Sb-doped Zn2SnO4 (P4122), 6.25% Sb_Zn, 1.5×10²¹ cm⁻³ (periodic array of neutral dopants, site beside 4 O, at the undoped r2SCAN lattice, site symmetry 2, no spin-orbit coupling) was studied in DFT (r2SCAN) (remark: not checked against measurements), where its εF − εc for the undoped host with a jellium background at matched electron concentration equals 1.388 eV.